Simulation summary

At the r2SCAN+U ΔSCF, scaled to measurement level, CaMgW2O8 (#14) shows an estimated E_abs (Ce³⁺, lowest 4f→5d) of 3.40 eV. At the r2SCAN+rVV10 level, the (001) surface of YAgS4 (P4/nbm) (against: TiO2) shows a semilocal ionization energy of 3.89 eV and a depth of the conduction band minimum below the vacuum level in semilocal DFT of 2.91 eV. According to r2SCAN+rVV10, H2SiCO (I212121) has an E_form of -1.06 eV/atom. According to r2SCAN, a (011) slab of Nd2Ir2O7 (#44) has a specific surface energy of 1.33 J/m². According to r2SCAN, ScB3C3 (#167) has a mass density of 2.62 g/cc, an energy relative to competing phases of 89 meV/atom, a cohesion energy of 6.81 eV/atom and a DOS at the Fermi level of 0.09 per eV per atom. According to r2SCAN+rVV10, MgZn4Se5 (#119) has a mass density of 4.89 g/cc, an energy relative to competing phases of 13 meV/atom and a cohesion energy of 3.15 eV/atom. At the HSE06 level, chalcopyrite MgSnSb2 shows a calculated lowest direct bandgap of 1.03 eV. At the r2SCAN+D4 level, Zr3C2Bi2 (#166) shows an E_form of -0.80 eV/atom. At the HSE06 level, CsPt5IrTe2S10 (P2/m) shows a calculated band gap Eg of 1.67 eV. According to HSEsol, La3GdW6O24 (#1) (remark: the magnetic order is undecided) has a highest magnetic moment on any atom of 6.89 μB, a magnetic polarization J of 0.17 T and a lowest energy among non-FM spin configurations, referenced to FM of 0.0 meV per magnetic atom. According to r2SCAN, PdSnTe (#61) has an E_form of -0.45 eV/atom. At the PBEsol level, a (10-10) slab of AlTi4N3 MAX phase shows an E_vac − EF of 3.56 eV. According to r2SCAN, RhPt2P6 (#61) has a calculated band gap Eg of 0.00 eV. According to r2SCANh, AgIrO3 (Pmma) has a magnetic moment of 0.00 μB/atom. According to r2SCAN, scheelite ZrGeO4 has a self-trapped hole (STH) binding energy of 0.47 eV and an energy of the self-trapped hole level above the valence band maximum of 1.49 eV. According to r2SCAN, TlNbTeO6 (#46) has a K0 of 107 GPa. According to HSE06, HfZrSe3S (#156) has a magnetic moment of 0.00 μB/atom. At the the study of a defect (r2SCAN, against HSE06's band edges) level, a fluorine interstitial in BeSiN2 (#92) shows a ΔHf of the defect at EF = E_VBM + Eg/2 in its most favorable growth limit of 4.03 eV and a fluorine interstitial defect formation energy relative to the pure element, with the Fermi level at midgap of -0.32 eV. According to r2SCAN, the (112) surface of Sr2InSbO6 (P21/c) has a specific surface energy of 1.38 J/m². According to r2SCAN, the neutral selenium vacancy in Sc5AsSe4 (#71) (Se-rich) has an E_form of 4.06 eV. According to r2SCAN+rVV10, Bi2Pt2O7 (#227) has a K0 of 205 GPa. According to r2SCAN, Ba4SrH4(CN2)3 (#32) has a K0 of 50 GPa. At the HSE06 level, Mg2TeO5 (#63) shows a calculated band gap Eg of 4.31 eV. At the r2SCAN level, CaYScO4 (Pnma) shows an E_form of -3.67 eV/atom.